Computed values

monoclinic La2FeN3 (space group C2/c, no. 15) by r2SCAN -> bulk over shear modulus 1.89, longitudinal sound speed 5.60 km/s, transverse sound speed 3.12 km/s, mean sound speed 3.47 km/s, Debye temperature 418 K, minimum lattice thermal conductivity 1.1 W/(m K)
La8Rh5Cu (space group I-4) by r2SCAN (remark: metallic, and in good metals electrons carry most of the heat) -> bulk over shear modulus 3.81, longitudinal sound speed 3.18 km/s, transverse sound speed 1.40 km/s, mean sound speed 1.58 km/s, Debye temperature 159 K, minimum lattice thermal conductivity 0.38 W/(m K)
Sr2PtAu3 (space group Pmm2) by r2SCAN (remark: metallic, and in good metals electrons carry most of the heat) -> bulk over shear modulus 3.54, longitudinal sound speed 2.87 km/s, transverse sound speed 1.30 km/s, mean sound speed 1.46 km/s, Debye temperature 149 K, minimum lattice thermal conductivity 0.35 W/(m K)
tetragonal YbMn2Si2 (space group I4/mmm, no. 139) by r2SCAN (remark: metallic, and in good metals electrons carry most of the heat) -> bulk over shear modulus 1.27, longitudinal sound speed 4.91 km/s, transverse sound speed 3.04 km/s, mean sound speed 3.35 km/s, Debye temperature 391 K, minimum lattice thermal conductivity 0.94 W/(m K)
Mg2ScO2(BO3) (space group Pbam) by r2SCAN -> bulk over shear modulus 1.72, longitudinal sound speed 9.07 km/s, transverse sound speed 5.19 km/s, mean sound speed 5.76 km/s, Debye temperature 796 K, minimum lattice thermal conductivity 2.3 W/(m K)
tetragonal BaAg2F8 (space group I-4, no. 82) by r2SCAN -> bulk over shear modulus 3.20, longitudinal sound speed 2.82 km/s, transverse sound speed 1.33 km/s, mean sound speed 1.49 km/s, Debye temperature 178 K, minimum lattice thermal conductivity 0.49 W/(m K)
cubic V6NiPt (space group Pm-3, no. 200) by r2SCAN (remark: metallic, and in good metals electrons carry most of the heat) -> bulk over shear modulus 1.92, longitudinal sound speed 6.28 km/s, transverse sound speed 3.48 km/s, mean sound speed 3.88 km/s, Debye temperature 489 K, minimum lattice thermal conductivity 1.3 W/(m K)
rhombohedral LiNbF6 (lithium hexafluoroniobate) (space group R-3, no. 148) by r2SCAN -> bulk over shear modulus 0.66, longitudinal sound speed 3.34 km/s, transverse sound speed 2.36 km/s, mean sound speed 2.56 km/s, Debye temperature 322 K, minimum lattice thermal conductivity 0.80 W/(m K)